Calculated properties

Zn₃BeS₄ (I4̄2m, tetragonal), (102) facet, top layer S, then Zn₃BeS₂, from the bulk band edges by DFT (r2SCAN) → ionization potential 6.41 eV
WSe₂ (tungsten(IV) selenide) (P6̄m2, hexagonal) by r²SCAN+rVV10 → electron affinity (EA) of a single layer 3.66 eV, layer height h from lowest to highest nucleus 3.33 angstrom, layer strain upon isolation from the bulk 0.0 %, bulk interlayer spacing 6.63 angstrom, distance of closest approach between atoms of different layers 3.77 angstrom
rock-salt HfN (Fm-3m), (110) surface, ending in half a plane of HfN over HfN by DFT (r2SCAN) → isotropic surface stress f (tensile positive) 3.1 N/m
BaZn(BO₃)F (P6̄, hexagonal), (112̄0) facet, top layer O, then BaZnBF, from the bulk band edges by hybrid DFT (HSE06) → CBM depth below vacuum 2.05 eV
Y₃Au₂ (P4/mbm, tetragonal), (100) facet, top layer a half-occupied layer of Y, then Au by DFT (r2SCAN) → shift of the outer Y atoms toward the vacuum, relative to the slab midplane -0.18 angstrom
Zn₂Ge₂As₃P (C2, monoclinic), substitutional Li impurity at the Zn site by hybrid DFT (HSE06) → (0/1−) defect level above the top of the valence band 0.02 eV, (0/1−) defect level below the bottom of the conduction band 1.33 eV
Cu₂SiTe₃ (Cc, monoclinic), small electron polaron by r²SCAN+rVV10 (remark: no self-trapped carrier was found) → self-trapping energy EST 0.00 eV
Cu₂SiS₃ (Cmc2₁, orthorhombic) by DFT (r2SCAN) → ΔE_hull 8 meV per atom, cohesion energy 4.10 eV/atom, volumetric mass density 3.99 g/cm3; vs expt.: density = 3.81 g/cm³ (high-temperature form)
Mg4ZrN4 (P-1), C on N's site, site 2i at 0.5 0.8 0.9 by r²SCAN with HSE06 band edges → number of unpaired electrons in the +1 charge state 2, number of unpaired electrons in the 0 charge state 1, number of unpaired electrons in the -1 charge state 0.00
Rb₂Na₃ReO₆ (C2/m, monoclinic), Re monovacancy by r²SCAN with HSE06 band edges (remark: further charges may be stable) → (1−/2−) defect level above the top of the valence band 2.84 eV, (1−/2−) defect level below the bottom of the conduction band 0.70 eV
WMoO₆ (Amm2, orthorhombic), interstitial H atom by r²SCAN with HSE06 band edges → (1+/0) defect level above the top of the valence band 2.72 eV, (1+/0) defect level below the bottom of the conduction band 0.01 eV
KZn(HPO4)(H2PO4)·H2O (P-1), (100) surface, ending in H over O (out of HO2), HO (out of HO2) and HO, from the bulk band edges by hybrid DFT (HSE06) → CBM depth below vacuum 2.37 eV
CdI2-type vanadous chloride (P3̄m1, trigonal), (0001) facet, top layer Cl, then V by r²SCAN+U+rVV10 → surface energy σ 0.12 J/m^2
Hf2(CN2)N2 (P-3m1), interstitial N by hybrid DFT (HSE06) (remark: further charges may be stable) → (3+/1+) defect level above the top of the valence band 0.71 eV, (3+/1+) defect level below the bottom of the conduction band 2.83 eV, (1+/1−) defect level above the top of the valence band 1.19 eV, (1+/1−) defect level below the bottom of the conduction band 2.36 eV, (1−/2−) defect level above the top of the valence band 2.33 eV, (1−/2−) defect level below the bottom of the conduction band 1.21 eV
SrMgSi₂P₄ (I4̄, tetragonal), (100) facet, top layer P, then P and SrMgSi₂, from the bulk band edges by DFT (r2SCAN) → ionization potential 5.61 eV
Li₂MgBr₄ (Cmmm, orthorhombic), substitutional Na impurity at the Mg site by r²SCAN with HSE06 band edges (remark: further charges may be stable) → number of unpaired electrons in the 0 charge state 1, number of unpaired electrons in the -1 charge state 0.00
Bi₂Te₃ (dibismuth tritelluride) (C2/m, monoclinic), substitutional Pb impurity at the Bi site, most favourable growth environment for this defect, position 4i, (x, y, z) = (0.23, 0, 0.69) by r²SCAN+rVV10 with HSE06 band edges → formation energy with the Fermi level at midgap 1.12 eV
Cs3Pr2PmS6 (C2/m), Tb on Pr's site, in the growth that favours it most by r²SCAN+rVV10 with HSE06 band edges → formation energy E_f of the defect with charge +2 for a Fermi level at the top of the valence band -0.23 eV, formation energy E_f of the defect with charge +1 for a Fermi level at the top of the valence band -0.12 eV, formation energy E_f of the defect with charge 0 for a Fermi level at the top of the valence band 0.07 eV
Fe₁₋ₓMoₓ (x = 0.5) (Im3̄m, cubic), statistically disordered mixed crystal by DFT (r2SCAN) → mean absolute spin magnetic moment within Fe atomic spheres 2.68 Bohr magnetons, mean absolute spin magnetic moment within Mo atomic spheres 0.13 Bohr magnetons
NiSi₃P₂ (P1, triclinic), (111̄) facet, top layer 0.5 Si (out of 2 Si), then 2 P and, on the other side, top layer 1.5 Si (out of 2 Si), then Si by DFT (r2SCAN) → average surface formation energy 1.26 J/m^2, mean surface stress (fxx + fyy)/2 (tension positive) 1.3 N/m
Cu₃Si (tricopper silicide) (Pmmn, orthorhombic), (001) facet, top layer 2 Cu, then Si by DFT (r2SCAN) → surface energy σ 1.20 J/m^2
Y4Co2InGe4 (C2/m), (201) surface, ending in Y over Ge by DFT (r2SCAN) → surface energy σ 1.22 J/m^2
Sn₂O(CN₂) (tin(II) oxide carbodiimide) (Pccn, orthorhombic), N monovacancy, in equilibrium with the competing phases the host would decompose into by r²SCAN with HSE06 band edges → formation energy E_f of the defect with charge +1 for a Fermi level at the top of the valence band 0.78 eV
LiScSi2O6 (C2/c), (110) surface, ending in O over Sc by DFT (r2SCAN) → shift of the outer O atoms toward the vacuum, relative to the slab midplane 0.11 angstrom
BiAlO3 (R-3) by r²SCAN+rVV10 → electron affinity (EA) of a single layer 0.66 eV, layer height h from lowest to highest nucleus 4.10 angstrom, layer strain upon isolation from the bulk -0.4 %, bulk interlayer spacing 6.57 angstrom, distance of closest approach between atoms of different layers 3.80 angstrom
3R-niobium(IV) selenide, dilute Ta dopant by r²SCAN+rVV10 (remark: it replaces Nb; with a chemical potential of -2.66 eV for the replaced atom) → heat of solution with respect to the pure elemental solute -2.47 eV
clinobarylite (BaBe₂Si₂O₇), substitutional Li impurity at the Be site, growth conditions most conducive to defect formation by r²SCAN with HSE06 band edges → formation energy E_f of the defect with charge +1 for a Fermi level at the top of the valence band 1.63 eV, formation energy E_f of the defect with charge 0 for a Fermi level at the top of the valence band 1.74 eV, formation energy E_f of the defect with charge -1 for a Fermi level at the top of the valence band 3.58 eV
Bi₂OS₂ (Cmc2₁, orthorhombic), (010) facet, top layer S, then Bi by DFT (r2SCAN) → shift of the outer S atoms toward the vacuum, relative to the slab midplane -0.15 angstrom
wurtzite gallium mononitride, pair made of a substitutional Zn impurity at the Ga site and a substitutional Li impurity at the Ga site by hybrid DFT (HSE06) (remark: the host may rearrange around Li_Ga–Zn_Ga(+1); a lower state of Li_Ga–Zn_Ga(+1) may be missing; shallow levels aren't counted) → q_max (most positive stable charge) 1 e
RbH₂PO₂ (rubidium phosphinate) (Pnma, orthorhombic), H interstitial by hybrid DFT (HSE06) → (1+/1−) defect level above the top of the valence band 4.43 eV, (1+/1−) defect level below the bottom of the conduction band 2.35 eV
CaO₂ (calcium dioxide) (C2/c, monoclinic), Ca monovacancy by r²SCAN with HSE06 band edges (remark: further charges may be stable) → (1+/0) defect level above the top of the valence band 0.63 eV, (1+/0) defect level below the bottom of the conduction band 4.54 eV, (0/1−) defect level above the top of the valence band 1.18 eV, (0/1−) defect level below the bottom of the conduction band 3.99 eV, (1−/2−) defect level above the top of the valence band 1.52 eV, (1−/2−) defect level below the bottom of the conduction band 3.65 eV
LiCuCO₃ (P2₁/c, monoclinic) by DFT (r2SCAN) → formation energy -1.46 eV/atom